Computed values

Within rev-vdW-DF2, the reaction Rh(MeCp)(chd)* → Rh(MeCp)* + chd* on Rh(111) precovered with 10.2 H per nm² (1.57 nm² cell, chd: 1,3-cyclohexadiene) (remark: this method missed its lab check on clean surfaces' barriers; the saddle is mainly another motion than the bond's breaking; the clean surface's value is doubtful) is found to have an energy of the transition state less that on the clean surface, both relative to the gas of 0.57 eV. Within RPBE//rev-vdW-DF2, the reaction Ru(MeCp)2* → Ru(MeCp)* + (MeCp)* on Ru(0001) precovered with 7.5 NH per nm² (1.59 nm² cell) (remark: the layer has a lower arrangement that the search missed; the clean surface was searched harder than the layer; DFT didn't follow the whole path; it binds differently on the clean surface; the clean surface's value is doubtful) is found to have an energy of the transition state less that on the clean surface, both relative to the gas of 1.46 eV.